Simulation summary

Formula & Symmetry & Functional & Result & observed \\
\hline
Rh$_{2}$Au & P-3m1 & DFT-r2SCAN & C$_{33}$ 335.9 GPa; C$_{44}$ 69.89 GPa; ν$_{H}$ 0.329; v$_{L}$ (polycrystal) 4.762 km/s; transverse sound velocity v$_{t}$ of the polycrystalline aggregate 2.402 km/s; Debye temperature (elastic) 324.8 K & - \\
SrCuBi & P-6m2 & DFT-HSE06 & C$_{33}$ 74.05 GPa; C$_{44}$ 18.47 GPa; ν$_{H}$ 0.240; v$_{L}$ (polycrystal) 3.366 km/s; transverse sound velocity v$_{t}$ of the polycrystalline aggregate 1.967 km/s; Debye temperature (elastic) 212.8 K & - \\
SiGeO$_{4}$ & I-4 & vdW-DF2 & C$_{33}$ 66.41 GPa; C$_{44}$ 25.38 GPa; ν$_{H}$ 0.198; v$_{L}$ (polycrystal) 4.612 km/s; transverse sound velocity v$_{t}$ of the polycrystalline aggregate 2.829 km/s; Debye temperature (elastic) 369.9 K & - \\
KGaSnS$_{4}$ & I-4 & PBEsol+D3(BJ) & C$_{33}$ 25.77 GPa; C$_{44}$ 8.24 GPa; ν$_{H}$ 0.287; v$_{L}$ (polycrystal) 3.316 km/s; transverse sound velocity v$_{t}$ of the polycrystalline aggregate 1.814 km/s; Debye temperature (elastic) 203.5 K & - \\
AgPbTeF & P4/nmm & DFT-PBEsol & C$_{33}$ 65.33 GPa; C$_{44}$ 26.56 GPa; ν$_{H}$ 0.336; v$_{L}$ (polycrystal) 3.176 km/s; transverse sound velocity v$_{t}$ of the polycrystalline aggregate 1.578 km/s; Debye temperature (elastic) 188.8 K & - \\
Fe$_{3}$N$_{2}$ & R-3c & DFT-r2SCAN & C$_{33}$ 375.1 GPa; C$_{44}$ 85.57 GPa; ν$_{H}$ 0.424; v$_{L}$ (polycrystal) 7.124 km/s; transverse sound velocity v$_{t}$ of the polycrystalline aggregate 2.581 km/s; Debye temperature (elastic) 427.8 K & - \\
Sc2CF2 & R-3m & rev-vdW-DF2 & C$_{33}$ 42.29 GPa; C$_{44}$ 11.46 GPa; ν$_{H}$ 0.235 & - \\
Ca2LuNi7P3 & I-4m2 & DFT-PBEsol & C$_{33}$ 200.7 GPa; C$_{44}$ 66.32 GPa; ν$_{H}$ 0.316; v$_{L}$ (polycrystal) 5.573 km/s; transverse sound velocity v$_{t}$ of the polycrystalline aggregate 2.892 km/s; Debye temperature (elastic) 397.8 K & - \\
ZrSi$_{2}$ & P6$_{2}$22 & DFT-PBEsol & C$_{33}$ 375.5 GPa; C$_{44}$ 80.77 GPa; ν$_{H}$ 0.208; v$_{L}$ (polycrystal) 7.446 km/s; transverse sound velocity v$_{t}$ of the polycrystalline aggregate 4.520 km/s; Debye temperature (elastic) 587.0 K & ZrSi2 (Cmcm): Poisson's ratio 0.22, Debye temperature 678 K \\
GeCO$_{4}$ & I-4 & DFT-PBEsol & C$_{33}$ 100.2 GPa; C$_{44}$ 48.28 GPa; ν$_{H}$ 0.244; v$_{L}$ (polycrystal) 5.476 km/s; transverse sound velocity v$_{t}$ of the polycrystalline aggregate 3.185 km/s; Debye temperature (elastic) 472.8 K & - \\
La$_{2}$Lu$_{2}$In$_{2}$O & I4/mmm & DFT-r2SCAN & C$_{33}$ 105.0 GPa; C$_{44}$ 29.75 GPa; ν$_{H}$ 0.234; v$_{L}$ (polycrystal) 3.860 km/s; transverse sound velocity v$_{t}$ of the polycrystalline aggregate 2.274 km/s; Debye temperature (elastic) 251.9 K & - \\
3R beta-CuCNS & - & DFT-PBEsol & C$_{33}$ 236.1 GPa; C$_{44}$ 8.72 GPa; ν$_{H}$ 0.365; v$_{L}$ (polycrystal) 5.146 km/s; transverse sound velocity v$_{t}$ of the polycrystalline aggregate 2.374 km/s; Debye temperature (elastic) 311.5 K & - \\